Crystal & Case & Theory & Remark & Change in adsorbate binding energy from the clean surface (positive = weakened, negative = strengthened) [eV] \\
\hline
COOH on EtCp-precovered Ru(10-15) (1.8 EtCp/nm²) & cell cross-section 1.69 nm^2 & optB88-vdW//rev-vdW-DF2 & the same calculation in rev-vdW-DF2 missed its lab check on clean surfaces; the clean surface's cell may differ in width & -0.10 \\